InGaZnO<sub>4</sub> in P2/m, Si–N complex (Si<sub>Ga</sub>–N<sub>O</sub>), Ga and Zn ordered in rows, charge +1, spin 1/2, on the O site with 2 Ga and 2 Zn at a mean 2.03 Å, about C1 symmetry, nucleus: N with 1 Si at 1.76 Å, 1 Ga at 1.99 Å and 1 Zn at 2.04 Å, part of the defect and with the most spin; PBEsol on HSE06 geometries; isotropic part of the nitrogen-14 hyperfine tensor 24.3 MHz; axial part b of the ¹⁴N hyperfine interaction (A∥ = a<sub>iso</sub> + 2b) 33.2 MHz; C<sub>Q</sub>(¹⁴N) 3.32 MHz; net unpaired spin inside the atomic Voronoi polyhedron 0.700 electrons